## Al1 Fe2 (01-11) (space group P-3m1)
the study of adsorption in BEEF-vdW (on RPBE's structures) results
spread of the adsorption energy of H over BEEF-vdW's ensemble: 0.06 eV
spread of the adsorption energy of Cl over BEEF-vdW's ensemble: 0.16 eV
spread of the adsorption energy of H less that of Cl over BEEF-vdW's ensemble: 0.16 eV

## Ge8 Ir1 Pd21 Te6 (001) (space group Cm), slab: large
the study of adsorption in BEEF-vdW (on RPBE's structures) results
spread of the adsorption energy of H over BEEF-vdW's ensemble: 0.09 eV
spread of the adsorption energy of S over BEEF-vdW's ensemble: 0.23 eV
spread of the adsorption energy of H less that of S over BEEF-vdW's ensemble: 0.19 eV